First-principles data

DFT (PBEsol) run on Li4Pt2Ba [I4/mmm, no. 139], lattice fixed to that of BaPt2Au4 finished: calculated band-gap energy = 0.00 eV
HSE06 hybrid DFT run on KCdSbI5Br [P1] finished: cell volume per atom = 44.0 Å³/atom